DFT results

When NbPtSe2Te2 (P2/m) is calculated with rev-vdW-DF2, the density of states within about 0.2 eV of the Fermi energy is 0.709 states/eV per atom.
When Cu2AuIn2 (P3m1) (+2% biaxial strain in the (10-10) plane) is calculated with r2SCAN, the density of states within about 0.2 eV of the Fermi energy is 0.239 states/eV per atom.
We ran PBE+D3(BJ) on hexagonal TlGaSeTe (P6_3mc, No. 186) (remark: doubtful) and found that its density of states within about 0.2 eV of the Fermi energy is 0.106 states/eV per atom.
We ran LDA on VFeIrGe (F-43m) (on the lattice of VFeCoGe) and found that its density of states within about 0.2 eV of the Fermi energy is 0.910 states/eV per atom, its average electron speed at the Fermi level is 2.034 10⁵ m/s, its spin polarization P close to the Fermi level is 73.12 % and its maximum atom-resolved spin moment is 1.221 μ_B.
When hexagonal RuTiCN (P6_3mc, No. 186) (under 4 GPa pressure) is calculated with r2SCAN, the density of states within about 0.2 eV of the Fermi energy is 0.419 states/eV per atom.
We ran PW91 on rhombohedral Hf4WSi5 (R-3m, No. 166) (under 9 GPa pressure) and found that its density of states within about 0.2 eV of the Fermi energy is 0.302 states/eV per atom.
When hexagonal Ta2VC3 (P-6, No. 174) is calculated with LDA, the density of states within about 0.2 eV of the Fermi energy is 0.494 states/eV per atom.
When rhombohedral Li4AgInSn2 (R-3m, No. 166) ([11-20] axis strained uniaxially by -0.75%) is calculated with LDA, the density of states within about 0.2 eV of the Fermi energy is 0.328 states/eV per atom.